According to PBEsol, the (10-10) facet of CrIr2Pd (R-3m, No. 166) (7.7 Å thick layer) has a surface energy of 2.87 J/m2. According to HISS, a (110) film of HfCu2In (about 9 Å thick, with Co for the outermost Cu) (remark: doubtful: the result may owe much to the strain of another method's geometry) has a work function of 4.40 eV. At the HSE12 level, the (11-20) facet of Mg2SeTe (R3m, No. 160) (15.3 Å thick layer) shows an electron affinity of 3.14 eV. According to AM05, a Pb_Nb center in rhombohedral KNbO3 (R3m, No. 160) (1-in-7 replacement) (remark: doubtful: it includes the strain energy of another functional's geometry) has a substitution energy of 8.52 eV.